Calculated properties

| Compound | Symmetry | System | Functional | Density of electronic states g(E) within roughly 0.2 eV on either side of the Fermi level [states/eV per atom] | Strain energy [meV per atom] | Uniaxial normal stress (compression negative) [GPa] |
|---|---|---|---|---|---|---|
| TiMo4Al | C2/m | +1.5% uniaxial strain along [001], other dimensions held | r²SCAN | 0.775 | 3.207 | 4.760 |